Calculated properties

Compound & Space group & Functional & Remark & Result \\
\hline
trigonal MgBeZn$_2$O$_4$ & P3m1 & DFT-PBEsol & - & hole effective mass m$_h$* harmonically averaged over directions 1.006 m₀; G$_{Hill}$ 20.55 GPa; Hill-averaged Young's modulus 58.85 GPa; elastic tensor component C$_{11}$ 157.0 GPa; elastic tensor component C$_{12}$ 146.6 GPa \\
monoclinic Cd$_5$S$_3$Te$_2$ & C2 & DFT-r2SCAN & - & hole effective mass m$_h$* harmonically averaged over directions 0.306 m₀; frequency of the highest optical mode at Γ in the computed cell 275.1 cm-1 \\
rhombohedral BAlN$_2$ & R3m & DFT-PBEsol & doubtful & hole effective mass m$_h$* harmonically averaged over directions 0.839 m₀ \\
tetragonal RbLiWO$_4$ & I$\bar{4}$ & DFT-r2SCAN & doubtful & hole effective mass m$_h$* harmonically averaged over directions 4.598 m₀ \\
cubic Ca$_3$NF$_3$ & Pm$\bar{3}$m & DFT-PBEsol & - & hole effective mass m$_h$* harmonically averaged over directions 0.633 m₀; G$_{Hill}$ 55.76 GPa; Hill-averaged Young's modulus 136.0 GPa; elastic tensor component C$_{11}$ 177.6 GPa; elastic tensor component C$_{12}$ 32.44 GPa \\
tetragonal CaAgPO$_4$ & I$\bar{4}$ & DFT-PBEsol & - & hole effective mass m$_h$* harmonically averaged over directions 4.670 m₀; G$_{Hill}$ 7.70 GPa; Hill-averaged Young's modulus 22.16 GPa; elastic tensor component C$_{11}$ 83.08 GPa; elastic tensor component C$_{12}$ 57.96 GPa \\
tetragonal MgBePb$_2$P$_4$ & I$\bar{4}$ & PBEsol+D3(BJ) & doubtful: the gap is so narrow that the bands may be inverted & hole effective mass m$_h$* harmonically averaged over directions 0.102 m₀ \\
tetragonal NaTaAs$_2$ & I$\bar{4}$2d & TASK & doubtful & hole effective mass m$_h$* harmonically averaged over directions 0.740 m₀ \\
Al5P4Sb & I-4 & TPSS & - & hole effective mass m$_h$* harmonically averaged over directions 0.351 m₀ \\
trigonal TlAl$_3$P$_4$ & P3m1 & SG4 & - & hole effective mass m$_h$* harmonically averaged over directions 0.292 m₀ \\
monoclinic CsPdBr$_3$ & C2/m & MVS & - & hole effective mass m$_h$* harmonically averaged over directions 2.369 m₀ \\
monoclinic LaLuNb$_2$O$_8$ & Cm & DFT-r2SCAN & - & hole effective mass m$_h$* harmonically averaged over directions 3.029 m₀; frequency of the highest optical mode at Γ in the computed cell 862.6 cm-1; formation energy referenced to the Cmc21 phases of LaNbO$_4$ and LuNbO$_4$ 10.70 meV per atom \\
tetragonal K$_2$MgGeS$_4$ & I$\bar{4}$2m & MS-B86bl & doubtful & hole effective mass m$_h$* harmonically averaged over directions 1.718 m₀ \\
Cd5OTe4 & I-4m2 & DFT-PBEsol & - & hole effective mass m$_h$* harmonically averaged over directions 0.692 m₀; G$_{Hill}$ 11.49 GPa; Hill-averaged Young's modulus 31.95 GPa; elastic tensor component C$_{11}$ 75.78 GPa; elastic tensor component C$_{12}$ 39.51 GPa \\
tetragonal Cd$_4$SrO$_5$ & I4/m & TPSS & - & hole effective mass m$_h$* harmonically averaged over directions 1.281 m₀ \\
Bi4S4ICl3 & P3m1 & r²SCAN+D3(BJ) & doubtful & hole effective mass m$_h$* harmonically averaged over directions 1.197 m₀ \\
rhombohedral SrTeSO$_6$ & R3 & r²SCAN+D3(BJ) & doubtful & hole effective mass m$_h$* harmonically averaged over directions 3.868 m₀ \\
Ca3MgC4N8 & R-3m & DFT-r2SCAN & - & hole effective mass m$_h$* harmonically averaged over directions 0.923 m₀; frequency of the highest optical mode at Γ in the computed cell 2134 cm-1; formation energy referenced to the R$\bar{3}$m phases of MgCN$_2$ and CaCN$_2$ 22.08 meV per atom \\
Ba2LuO3Br & P4/nmm & r²SCAN+D3(BJ) & - & hole effective mass m$_h$* harmonically averaged over directions 1.525 m₀ \\
orthorhombic Sr$_2$HfTe$_4$ & Pbam & MGGAC & - & hole effective mass m$_h$* harmonically averaged over directions 0.457 m₀ \\
rhombohedral Sr$_2$BiCl & R$\bar{3}$m & DFT-PBEsol & - & hole effective mass m$_h$* harmonically averaged over directions 0.269 m₀; G$_{Hill}$ 12.07 GPa; Hill-averaged Young's modulus 30.86 GPa; elastic tensor component C$_{11}$ 46.22 GPa; elastic tensor component C$_{12}$ 20.95 GPa \\
tetragonal AgInI$_4$ & I$\bar{4}$ & SCAN+rVV10 & - & hole effective mass m$_h$* harmonically averaged over directions 0.849 m₀ \\
Cs2PdBr3Cl & Amm2 & DFT-PBEsol & - & hole effective mass m$_h$* harmonically averaged over directions 3.320 m₀; G$_{Hill}$ 5.97 GPa; Hill-averaged Young's modulus 14.95 GPa; ν (Hill average) 0.252; longitudinal wave velocity of the polycrystalline aggregate 2.150 km/s \\
In2Ga2Sb3As & C2 & DFT-HSE06 & - & hole effective mass m$_h$* harmonically averaged over directions 0.063 m₀; formation energy referenced to the I$\bar{4}$2d phases of InGaAs$_2$ and InGaSb$_2$ 12.85 meV per atom \\
GaInS2 & R3m & SCAN & - & hole effective mass m$_h$* harmonically averaged over directions 0.438 m₀ \\
monoclinic ScNbS$_4$ & C2/m & MS-PBEl & doubtful & hole effective mass m$_h$* harmonically averaged over directions 1.107 m₀ \\
monoclinic Cd$_2$I$_3$Cl$_3$ & C2 & DFT-PBEsol & - & hole effective mass m$_h$* harmonically averaged over directions 1.340 m₀; frequency of the highest optical mode at Γ in the computed cell 259.4 cm-1 \\
monoclinic RbNa$_2$Sc$_3$S$_6$ & Cm & DFT-PBEsol & doubtful & hole effective mass m$_h$* harmonically averaged over directions 0.539 m₀ \\
monoclinic Cd$_2$Zn$_4$S$_2$TeSe$_3$ & C2 & MGGAC & - & hole effective mass m$_h$* harmonically averaged over directions 0.395 m₀ \\
BaAgIBr2 & C2/m & DFT-r2SCAN & - & hole effective mass m$_h$* harmonically averaged over directions 0.977 m₀; frequency of the highest optical mode at Γ in the computed cell 143.3 cm-1; formation energy referenced to the C2/m phases of BaAgI$_3$ and BaAgBr$_3$ 17.49 meV per atom \\
trigonal Li$_2$CaSe$_2$ & P$\bar{3}$m1 & r²SCAN+rVV10 & - & hole effective mass m$_h$* harmonically averaged over directions 0.536 m₀ \\
monoclinic BaAg$_2$SiTeS$_2$Se & Cm & DFT-r2SCAN & - & hole effective mass m$_h$* harmonically averaged over directions 0.490 m₀; frequency of the highest optical mode at Γ in the computed cell 522.7 cm-1 \\